Computed values

According to DFT-r2SCAN, Cu2BiLaO2Se2 in P4mm has a maximum longitudinal piezoelectric stress coefficient of 1.73 C m⁻², a maximum longitudinal piezoelectric coefficient d_33* of 51.6 pC/N, a highest piezoelectric d constant for shear deformation of 133 pC/N, an unsigned hydrostatic piezo coefficient d_h of 2.1 pC/N, an effective g_33 along the optimum direction of 91.2 mV m/N and a max. thickness-mode k² of 5.8 %. According to DFT-r2SCAN, Sc2Zr5O13 in R3 has a maximum longitudinal piezoelectric stress coefficient of 0.73 C m⁻², a maximum longitudinal piezoelectric coefficient d_33* of 2.9 pC/N, a highest piezoelectric d constant for shear deformation of 2.7 pC/N, an unsigned hydrostatic piezo coefficient d_h of 1.8 pC/N, an effective g_33 along the optimum direction of 9.4 mV m/N and a max. thickness-mode k² of 0.6 %. According to DFT-r2SCAN, BaSi4O9 in P321 has a maximum longitudinal piezoelectric stress coefficient of 0.01 C m⁻², a maximum longitudinal piezoelectric coefficient d_33* of 0.1 pC/N, a highest piezoelectric d constant for shear deformation of 0.3 pC/N, an unsigned hydrostatic piezo coefficient d_h of 0.0 pC/N, an effective g_33 along the optimum direction of 1.0 mV m/N and a max. thickness-mode k² of 0.0 %. At the r2SCAN+rVV10 and r2SCAN level, In5CuSe8 in P-42m shows a maximum longitudinal piezoelectric stress coefficient of 0.29 C m⁻², a maximum longitudinal piezoelectric coefficient d_33* of 5.5 pC/N, a highest piezoelectric d constant for shear deformation of 10.8 pC/N, an unsigned hydrostatic piezo coefficient d_h of 0.0 pC/N, an effective g_33 along the optimum direction of 50.8 mV m/N and a max. thickness-mode k² of 1.1 %. At the DFT-r2SCAN level, InNi2Hf2Sb in I-42d shows a maximum longitudinal piezoelectric stress coefficient of 0.08 C m⁻², a maximum longitudinal piezoelectric coefficient d_33* of 0.5 pC/N, a highest piezoelectric d constant for shear deformation of 0.9 pC/N, an unsigned hydrostatic piezo coefficient d_h of 0.0 pC/N, an effective g_33 along the optimum direction of 2.3 mV m/N and a max. thickness-mode k² of 0.0 %. At the DFT-r2SCAN level, Zn4SeS3 in R3m shows a maximum longitudinal piezoelectric stress coefficient of 0.12 C m⁻², a maximum longitudinal piezoelectric coefficient d_33* of 1.2 pC/N, a highest piezoelectric d constant for shear deformation of 1.9 pC/N, an unsigned hydrostatic piezo coefficient d_h of 0.2 pC/N, an effective g_33 along the optimum direction of 15.3 mV m/N and a max. thickness-mode k² of 0.1 %. At the DFT-r2SCAN level, AlZnAsS in R3m shows a maximum longitudinal piezoelectric stress coefficient of 0.18 C m⁻², a maximum longitudinal piezoelectric coefficient d_33* of 0.9 pC/N, a highest piezoelectric d constant for shear deformation of 1.1 pC/N, an unsigned hydrostatic piezo coefficient d_h of 2.1 pC/N, an effective g_33 along the optimum direction of 10.7 mV m/N and a max. thickness-mode k² of 0.2 %. According to DFT-r2SCAN, MgP2 in P43212 has a maximum longitudinal piezoelectric stress coefficient of 0.00 C m⁻², a maximum longitudinal piezoelectric coefficient d_33* of 0.0 pC/N, a highest piezoelectric d constant for shear deformation of 0.5 pC/N, an unsigned hydrostatic piezo coefficient d_h of 0.0 pC/N, an effective g_33 along the optimum direction of 0.0 mV m/N and a max. thickness-mode k² of 0.0 %. At the DFT-r2SCAN level, YBiAs2O8 in I-4m2 shows a maximum longitudinal piezoelectric stress coefficient of 0.49 C m⁻², a maximum longitudinal piezoelectric coefficient d_33* of 4.0 pC/N, a highest piezoelectric d constant for shear deformation of 7.7 pC/N, an unsigned hydrostatic piezo coefficient d_h of 0.0 pC/N, an effective g_33 along the optimum direction of 27.2 mV m/N and a max. thickness-mode k² of 0.8 %. At the r2SCAN+rVV10 and r2SCAN level, Cd5SeS4 in R3m shows a maximum longitudinal piezoelectric stress coefficient of 0.37 C m⁻², a maximum longitudinal piezoelectric coefficient d_33* of 7.6 pC/N, a highest piezoelectric d constant for shear deformation of 13.1 pC/N, an unsigned hydrostatic piezo coefficient d_h of 0.1 pC/N, an effective g_33 along the optimum direction of 89.9 mV m/N and a max. thickness-mode k² of 1.8 %. According to r2SCAN+rVV10 and r2SCAN, CdTl2GeTe4 in I-42m has a maximum longitudinal piezoelectric stress coefficient of 0.47 C m⁻², a maximum longitudinal piezoelectric coefficient d_33* of 17.2 pC/N, a highest piezoelectric d constant for shear deformation of 34.1 pC/N, an unsigned hydrostatic piezo coefficient d_h of 0.0 pC/N, an effective g_33 along the optimum direction of 70.9 mV m/N and a max. thickness-mode k² of 2.1 %. According to DFT-r2SCAN, CaLi2SiO4 in I-42m has a maximum longitudinal piezoelectric stress coefficient of 0.89 C m⁻², a maximum longitudinal piezoelectric coefficient d_33* of 7.2 pC/N, a highest piezoelectric d constant for shear deformation of 25.2 pC/N, an unsigned hydrostatic piezo coefficient d_h of 0.0 pC/N, an effective g_33 along the optimum direction of 79.4 mV m/N and a max. thickness-mode k² of 4.9 %. According to DFT-r2SCAN, AlBaSi4O3N5 in Cmc21 has a maximum longitudinal piezoelectric stress coefficient of 0.66 C m⁻², a maximum longitudinal piezoelectric coefficient d_33* of 3.4 pC/N, a highest piezoelectric d constant for shear deformation of 8.4 pC/N, an unsigned hydrostatic piezo coefficient d_h of 0.2 pC/N, an effective g_33 along the optimum direction of 21.3 mV m/N and a max. thickness-mode k² of 0.9 %. According to DFT-r2SCAN, Rb3VO8C in Cm has a maximum longitudinal piezoelectric stress coefficient of 0.24 C m⁻², a maximum longitudinal piezoelectric coefficient d_33* of 9.4 pC/N, a highest piezoelectric d constant for shear deformation of 19.1 pC/N, an unsigned hydrostatic piezo coefficient d_h of 1.0 pC/N, an effective g_33 along the optimum direction of 164 mV m/N and a max. thickness-mode k² of 1.7 %. At the r2SCAN+rVV10 and r2SCAN level, CuIn3Se5 in P1 shows a maximum longitudinal piezoelectric stress coefficient of 0.34 C m⁻², a maximum longitudinal piezoelectric coefficient d_33* of 6.1 pC/N, a highest piezoelectric d constant for shear deformation of 10.1 pC/N, an unsigned hydrostatic piezo coefficient d_h of 2.2 pC/N, an effective g_33 along the optimum direction of 57.8 mV m/N and a max. thickness-mode k² of 1.5 %. At the r2SCAN+rVV10 and r2SCAN level, Sr4OI6 in P63mc shows a maximum longitudinal piezoelectric stress coefficient of 0.08 C m⁻², a maximum longitudinal piezoelectric coefficient d_33* of 2.2 pC/N, a highest piezoelectric d constant for shear deformation of 2.4 pC/N, an unsigned hydrostatic piezo coefficient d_h of 1.0 pC/N, an effective g_33 along the optimum direction of 30.2 mV m/N and a max. thickness-mode k² of 0.2 %. According to DFT-r2SCAN, α-LiNH2 has a maximum longitudinal piezoelectric stress coefficient of 0.09 C m⁻², a maximum longitudinal piezoelectric coefficient d_33* of 3.2 pC/N, a highest piezoelectric d constant for shear deformation of 10.9 pC/N, an unsigned hydrostatic piezo coefficient d_h of 0.0 pC/N, an effective g_33 along the optimum direction of 55.8 mV m/N and a max. thickness-mode k² of 0.3 %. According to r2SCAN+rVV10 and r2SCAN, ScYBa2S5 in Cmc21 has a maximum longitudinal piezoelectric stress coefficient of 0.29 C m⁻², a maximum longitudinal piezoelectric coefficient d_33* of 4.2 pC/N, a highest piezoelectric d constant for shear deformation of 8.4 pC/N, an unsigned hydrostatic piezo coefficient d_h of 3.8 pC/N, an effective g_33 along the optimum direction of 35.7 mV m/N and a max. thickness-mode k² of 0.8 %. At the DFT-r2SCAN level, Ca2TaN3 in Cmc21 shows a maximum longitudinal piezoelectric stress coefficient of 1.65 C m⁻², a maximum longitudinal piezoelectric coefficient d_33* of 38.6 pC/N, a highest piezoelectric d constant for shear deformation of 41.6 pC/N, an unsigned hydrostatic piezo coefficient d_h of 14.9 pC/N, an effective g_33 along the optimum direction of 207 mV m/N and a max. thickness-mode k² of 20.9 %. According to r2SCAN+rVV10 and r2SCAN, GaSiPS in P3m1 has a maximum longitudinal piezoelectric stress coefficient of 0.04 C m⁻², a maximum longitudinal piezoelectric coefficient d_33* of 2.0 pC/N, a highest piezoelectric d constant for shear deformation of 4.7 pC/N, an unsigned hydrostatic piezo coefficient d_h of 0.3 pC/N, an effective g_33 along the optimum direction of 27.1 mV m/N and a max. thickness-mode k² of 0.0 %. At the DFT-r2SCAN level, AlIn3P4 in P-43m shows a maximum longitudinal piezoelectric stress coefficient of 0.02 C m⁻², a maximum longitudinal piezoelectric coefficient d_33* of 0.2 pC/N, a highest piezoelectric d constant for shear deformation of 0.3 pC/N, an unsigned hydrostatic piezo coefficient d_h of 0.0 pC/N, an effective g_33 along the optimum direction of 1.8 mV m/N and a max. thickness-mode k² of 0.0 %. According to DFT-r2SCAN, YSiF7 in P21 has a maximum longitudinal piezoelectric stress coefficient of 0.61 C m⁻², a maximum longitudinal piezoelectric coefficient d_33* of 9.0 pC/N, a highest piezoelectric d constant for shear deformation of 8.8 pC/N, an unsigned hydrostatic piezo coefficient d_h of 6.8 pC/N, an effective g_33 along the optimum direction of 142 mV m/N and a max. thickness-mode k² of 6.5 %. According to r2SCAN+U and HSE06, CrIn2ScO6 in R3 has a maximum longitudinal piezoelectric stress coefficient of 1.09 C m⁻², a maximum longitudinal piezoelectric coefficient d_33* of 5.8 pC/N, a highest piezoelectric d constant for shear deformation of 5.7 pC/N, an unsigned hydrostatic piezo coefficient d_h of 3.0 pC/N, an effective g_33 along the optimum direction of 39.9 mV m/N and a max. thickness-mode k² of 3.3 %. According to r2SCAN+rVV10 and r2SCAN, In5AgS8 in P-42m has a maximum longitudinal piezoelectric stress coefficient of 0.37 C m⁻², a maximum longitudinal piezoelectric coefficient d_33* of 8.5 pC/N, a highest piezoelectric d constant for shear deformation of 16.8 pC/N, an unsigned hydrostatic piezo coefficient d_h of 0.0 pC/N, an effective g_33 along the optimum direction of 90.7 mV m/N and a max. thickness-mode k² of 2.4 %.